Computed values

Calculations on siderite (FeCO3) with HSE06+D3 (remark: D3 may have made this false; in its own antiferromagnetic order) yield a total magnetic moment per atom of 0.0 μB per atom.
In the lab, SrSe (Fm-3m) shows a refractive index of 2.22 (at 589 nm). Calculations on rock-salt SrSe (space group Fm-3m) (r2SCAN+rVV10 optimized structure) with r²SCAN+rVV10 with independent particles and r²SCAN+rVV10's gap, at long wavelengths yield a refractive index of 2.24 and a refractive index anisotropy (Δn) of 0.000.